formula; symmetry; method; near-Fermi-level density of states (DOS, window half-width ≈ 0.4 eV) [states/eV per atom]; degree of spin polarisation around EF [%]; maximum atom-resolved spin moment [μ_B]
NpIrSn; P-62m; HISS; 0.228; 36.34; 3.053